Calculated properties

RPBE//r²SCAN+rVV10 run on initially bare MgO(100), after replacing 0.7 O per nm² by 2 F each, reaction O(surface) + F2(g) → 2 F(surface) + 1/2 O2(g), 1.41 nm² cell (remark: not checked against measurements) finished: avg. reaction energy, zero to current coverage = -4.19 eV
HSE06 ΔSCF on r²SCAN geometries run on amorphous In-Ga-Zn oxide (In:Ga:Zn = 2:2:1), O atom (neighbours Ga at 1.84 Å (which has 4 O), In at 2.20 Å (6 O), In at 2.32 Å (6 O), In at 2.40 Å (5 O)), defect-free, quenched sample 3 (remark: not checked against measurements; a learned potential made the glass) finished: core-electron binding energy shift ΔCEBE of O 1s from the O mean in the defect-free film = 0.18 eV